DFT (r2SCAN) run on stannite Cu2HgSnTe4 finished: E_form = -0.19 eV per atom